Computed values

At the HISS level, a KNaGdTaO5(100) slab (P4/nmm, tetragonal) (slab thickness = 11.3 Å) shows an electron affinity of 0.80 eV.